vertical CdI2/PtSeS heterostructure of monolayers by r2SCAN+rVV10 with HSE06 band edges (remark: this method failed a lab check: barrier for holes) -> band offset VBM(PtSeS) − VBM(CdI2) 0.0109 eV